At the HSE06 level, monoclinic ordered LaAlSe0.5S1.5 (space group Cm) shows a ρ of 4.597 g/cc, an average nearest-neighbor distance ⟨dNN⟩ of 2.533 Å, a lattice constant a of 8.361 Å, a cell length b of 8.113 Å, a unit cell dimension c of 5.878 Å and an angle β between the conventional lattice vectors a and c of 113.3 deg.
At the PBEsol level, cubic Sc2TiAl (space group Fm-3m) shows a formation energy per atom of -0.1 eV atom⁻¹.
At the AM05 level, BaMgHg2Al2 (space group P-3m1) shows a mean atomic volume of 24 Å³ per atom.
At the HISS level, orthorhombic MgHfZnGa (space group Pmmm) shows a density of states within about 0.2 eV of the Fermi energy of 0.245 states/eV per atom and a mean carrier speed at the Fermi energy of 8.075 10⁵ m/s.
At the r2SCAN level, Ga2GeTe (space group I-42d) shows a computed energy gap of 0.7 eV.
At the PBEsol level, tetragonal ZrCuAl5 (space group P4/mmm) shows a density of states within about 0.2 eV of the Fermi energy of 0.470 states/eV per atom, a Hill-averaged shear modulus GH of 49.72 GPa, a Young's modulus E in the Hill approximation of 128.7 GPa, an elastic stiffness coefficient c11 of 190.1 GPa, an elastic stiffness coefficient c12 of 39.08 GPa and an elastic stiffness coefficient c13 of 88.84 GPa.
At the HISS level, monoclinic Si6GeCSn4 (space group C2) (-1.2% (001) biaxial strain) (remark: doubtful) shows a computed energy gap of 0.4 eV.
At the mBEEF level, tetragonal RuNi3Si2 (space group P4mm) shows a mean atomic volume of 11 Å³ per atom.